Simulation summary

## gaseous SnMe2Br, name: bromodimethyltin
ωB97M-V without VV10//ωB97X-D3(BJ) results
permanent dipole moment (PDM): 3.10 D

## gaseous c-Si6H12, name: cyclohexasilane
ωB97M-V without VV10//ωB97X-D3(BJ) results
permanent dipole moment (PDM): 0.00 D
orientationally averaged static electronic polarizability: 26.7 Å³

## gaseous ZnMe2(NH2Me)
PBE0-D3(BJ) results
dipole moment of the molecule, μ: 3.77 D
HOMO level: -6.45 eV
theoretical frontier orbital energy gap: 5.95 eV
E_ZPE: 358.5 kJ/mol
standard entropy S° at 298 K: 415 J/(mol K)
wavenumber of the strongest IR-active mode in the harmonic approximation: 921 cm^-1

## gaseous WO2(OH)(OtBu), name: (tert-butoxo)(hydroxo)dioxotungsten
ωB97M-V without VV10//ωB97X-D3(BJ) results
permanent dipole moment (PDM): 3.99 D

## gaseous InF3(CO)
PBE0-D3(BJ) results
dipole moment of the molecule, μ: 2.99 D
HOMO level: -10.67 eV
theoretical frontier orbital energy gap: 7.90 eV
E_ZPE: 31.4 kJ/mol
standard entropy S° at 298 K: 385 J/(mol K)
wavenumber of the strongest IR-active mode in the harmonic approximation: 619 cm^-1

## gaseous TaCl3(NMe2)2
PBE0-D3(BJ) results
dipole moment of the molecule, μ: 3.96 D
HOMO level: -7.17 eV
theoretical frontier orbital energy gap: 4.91 eV
E_ZPE: 441.1 kJ/mol
standard entropy S° at 298 K: 533 J/(mol K)
wavenumber of the strongest IR-active mode in the harmonic approximation: 985 cm^-1

## gaseous GeMe3(iBu)
PBE0-D3(BJ) results
dipole moment of the molecule, μ: 0.12 D
HOMO level: -7.56 eV
theoretical frontier orbital energy gap: 7.29 eV
E_ZPE: 608.4 kJ/mol
standard entropy S° at 298 K: 476 J/(mol K)
wavenumber of the strongest IR-active mode in the harmonic approximation: 837 cm^-1

## gaseous Pb(NEtMe)4
PBE0-D3(BJ) results
dipole moment of the molecule, μ: 1.00 D
HOMO level: -5.68 eV
theoretical frontier orbital energy gap: 4.28 eV
E_ZPE: 1152.8 kJ/mol
standard entropy S° at 298 K: 714 J/(mol K)
wavenumber of the strongest IR-active mode in the harmonic approximation: 2952 cm^-1

## gaseous BiH2(OSiMe3)
PBE0-D3(BJ) results
dipole moment of the molecule, μ: 1.77 D
HOMO level: -7.54 eV
theoretical frontier orbital energy gap: 6.32 eV
E_ZPE: 334.3 kJ/mol
standard entropy S° at 298 K: 448 J/(mol K)
wavenumber of the strongest IR-active mode in the harmonic approximation: 934 cm^-1

## gaseous C2F2, name: difluoroacetylene
ωB97M-V without VV10//ωB97X-D3(BJ) results
permanent dipole moment (PDM): 0.00 D
orientationally averaged static electronic polarizability: 3.61 Å³

## gaseous OsH(O)3(SiH3O)
ωB97X-D3(BJ) results
remark: a species has a lower, rearranged form
electric dipole magnitude: 2.04 D

## gaseous PdCp(NH2), name: amido(cyclopentadienyl)palladium
ωB97M-V without VV10//ωB97X-D3(BJ) results
permanent dipole moment (PDM): 1.28 D